Simulation summary

- amorphous Ga2O3, O atom (neighbours Ga at 1.84 Å (which has 4 O), Ga at 1.91 Å (5 O), Ga at 1.96 Å (3 O); 3.28 Å from the defect) at an O vacancy (charge +1; the missing O was bonded to 3 Ga; nearest metals Ga at 1.7 Å, Ga at 2.5 Å, Ga at 2.6 Å, Ga at 3.6 Å and Ga at 3.6 Å): r2SCAN (remark: not checked against measurements; a learned potential made the glass; this form is never the stable one in HSE06) ¹⁷O isotropic hyperfine coupling constant -78.8 MHz, ¹⁷O hyperfine tensor eigenvalue closest to zero -69.2 MHz, ¹⁷O hyperfine principal value (intermediate in magnitude) -69.5 MHz, principal ¹⁷O HFCC (largest in magnitude) -97.8 MHz
- a-InGaZnO4 cooled at a rate of 270 × 10¹² K/s, O atom (neighbours Zn at 1.86 Å (which has 3 O), Ga at 1.88 Å (3 O), Zn at 1.93 Å (4 O); 2.49 Å from the defect) at an O vacancy (charge +1; the missing O was bonded to 1 Ga and 2 Zn; nearest metals Ga at 1.6 Å, Zn at 2.0 Å, Zn at 2.4 Å, Ga at 2.7 Å and Ga at 2.7 Å): HSE06 on r²SCAN geometries (remark: not checked against measurements; a learned potential made the glass; this form is never the stable one in HSE06) ¹⁷O isotropic hyperfine coupling constant -79.0 MHz, ¹⁷O hyperfine tensor eigenvalue closest to zero -66.0 MHz, ¹⁷O hyperfine principal value (intermediate in magnitude) -67.0 MHz, principal ¹⁷O HFCC (largest in magnitude) -104 MHz